Computed values

HISS run on NbB4 (Immm) finished: calculated bandgap = 0.00 eV
SCAN+rVV10 run on Pb5 S1 Se1 Te3 (#160) finished: calculated bandgap = 0.67 eV
r2SCAN meta-GGA run on beryllium telluride (BeTe) (#216), biaxially strained by -0.8% in the (111) plane finished: calculated bandgap = 2.31 eV [experiment: unstrained BeTe (F-43m): band gap 2.8 eV (indirect)]
HSE06 hybrid DFT run on La1 O9 Sc1 Y4 (#8) finished: calculated bandgap = 5.29 eV
r2SCAN+rVV10 run on C10H8As3O6Nb (#5) finished: calculated bandgap = 1.72 eV
evGW0@PBEsol run on Al2 Ga3 P4 Sb1 (#44) finished: calculated bandgap = 1.49 eV
r2SCAN+D3(BJ) run on C2H6Cd (#14), 0.5 GPa finished: calculated bandgap = 4.17 eV
GGA-PBEsol run on La1 N1 Ni2 Si1 (#63) finished: calculated bandgap = 0.00 eV
DFT-LDA run on Mn1 U2 (#191) finished: calculated bandgap = 0.00 eV
GLLB-SC run on Pd1 S6 Ti2 (#2) finished: calculated bandgap = 0.97 eV
SCAN run on MnSn2 (I4/mcm) finished: calculated bandgap = 0.00 eV
HSE06+D3 run on CHI3 (#173), 3 GPa finished: calculated bandgap = 2.76 eV
HSE06 hybrid DFT run on Ge3 Sc1 (#63) finished: calculated bandgap = 0.00 eV
HSE06 hybrid DFT run on Li2 Rb1 Se1 Te1 Tl1 (#6) finished: calculated bandgap = 2.02 eV
TM run on Ge8 Pd1 Pt3 (#221) finished: calculated bandgap = 0.00 eV
DFT-LDA run on In1 N4 Sn1 Zr4 (#8) finished: calculated bandgap = 0.00 eV